Calculated properties

rev-vdW-DF2 run on Al₂NiPt [Cm] finished: density of states within about 0.2 eV of the Fermi level = 0.225 states/eV per atom, mean Fermi velocity = 6.615 10⁵ m/s
GAM run on RhCsF₆ [R-3] finished: formation energy = -1.89 eV/atom
BLYP run on HfNiCuIn [F-43m] finished: density of states within about 0.2 eV of the Fermi level = 0.460 states/eV per atom, mean Fermi velocity = 4.287 10⁵ m/s
GGA-PBEsol run on ordered NaSe₀.₅S₀.₅ [P6₃mc] (remark: doubtful) finished: static dielectric constant = 8.9
MACE-MPA-0 (machine-learned potential) run on Sn7STe6 [R-3m] (remark: without LO-TO splitting) finished: highest zone-center phonon frequency = 178 cm-1
HSE06+D3 run on selenium monosulfide (SeS) [P1], under biaxial strain of +3% in the (010) plane finished: theoretical band gap = 2.42 eV
HSE run on InGa2Al2Sb5 [I-4m2] finished: theoretical smallest direct gap = 0.966 eV
r²SCAN run on Hf₆N₂O [P-31m], at p = 5 GPa finished: lattice constant a = 5.528 Å, lattice constant c = 5.068 Å, density = 13.80 g/cm³, mean distance to the nearest neighbour = 2.226 Å, shortest distance from Hf to its first shell of neighbours = 2.223 Å, longest distance from Hf to its first shell of neighbours = 2.256 Å